formula & case & theory & remark & partial charge of the attacked zirconium from Bader analysis [e] & Bader charge on the leaving O atom [e] \\
\hline
vitreous ZrO$_2$ & reaction Zr-O + H2S → Zr-SH + H-O of one molecule with one Zr-O bond, at one 2.01 Å bond picked for a low transition state, with the attacked Zr bonded to 6 O, and the leaving O to 3 Zr at angles of 99° and 151° to the bond, before the molecule comes & r²SCAN+rVV10 & a learned potential made the glass & 2.63 & -1.29 \\